First-principles data

Formula & System & Theory & Remark & Result \\
\hline
AlH₃I_ads → AlH₃_ads + I_ads on aluminum-terminated Al₃Ta(110) & - & RPBE//rev-vdW-DF2 & - & activation barrier from the adsorbed reactant 0.14 eV \\
the reaction Ru(dmbd)(CO)3* → Ru(CH3C(CH)C(CH2)CH3)(CO)3* + H* on Ru(0001) precovered with 3.8 NH per nm² & 1.59 nm² cell, dmbd: 2,3-dimethylbutadiene & optB88-vdW//rev-vdW-DF2 & the same calculation in rev-vdW-DF2 missed its lab check on clean surfaces' barriers; DFT didn't follow the whole path & activation barrier from the adsorbed reactant 0.71 eV; energy of the transition state relative to the gas-phase reactant -2.28 eV; energy of the transition state less that on the clean surface, both relative to the gas 0.94 eV \\
the reaction (Cp)* → cyclo[CCHCHCHCH]* + H* on Rh(111) & - & optB88-vdW//rev-vdW-DF2 & the same calculation in rev-vdW-DF2 missed its lab check & activation barrier from the adsorbed reactant 1.19 eV \\
reaction Ir(EtCp)(CO)2* → Ir(EtCp)(CO)* + CO* on Ir(111) & - & r²SCAN+rVV10//rev-vdW-DF2 & the same calculation in rev-vdW-DF2 missed its lab check & activation barrier from the adsorbed reactant 0.17 eV; energy of the transition state relative to the gas-phase reactant -4.04 eV \\
loss of one H atom from adsorbed CH₃CH₂CH₂C to the Mo(110) surface, leaving CH₃CH₂CHC* and H* & - & RPBE//rev-vdW-DF2 & - & activation barrier from the adsorbed reactant 0.48 eV \\
the reaction SiFI3* → SiI3* + F* on Si-terminated C49-TiSi2(021) (axes a < c < b) & - & RPBE//rev-vdW-DF2 & the path may rise further; only an estimate, as no saddle converged; the reactant is unbound in this method, so this means little & activation barrier from the adsorbed reactant 0.26 eV \\
dissociation of adsorbed MoI into adsorbed Mo and I on Si-terminated tetragonal MoSi₂(112) & - & RPBE//rev-vdW-DF2 & - & activation barrier from the adsorbed reactant 0.82 eV \\
surface reaction CH₃CCH₂* → CH₃CCH* + H* on the Al-terminated γ-TiAl(110) surface & - & rev-vdW-DF2 & this method missed its lab check & activation barrier from the adsorbed reactant 0.29 eV \\
MoO₂(NH)Cl(ad) → MoO₂(NH)(ad) + Cl(ad) on β-Mo₂N(001) (Mo/N-terminated) & - & rev-vdW-DF2 & this method missed its lab check; the program warned about an electronic state & activation barrier from the adsorbed reactant 0.22 eV \\
decomposition of chemisorbed or physisorbed CH₃C to surface-bound CH₂C and H on N/Ti-terminated TiN(100) & - & r²SCAN+rVV10//rev-vdW-DF2 & the same calculation in rev-vdW-DF2 missed its lab check; the saddle has no imaginary mode on a rigid slab & activation barrier from the adsorbed reactant 0.96 eV \\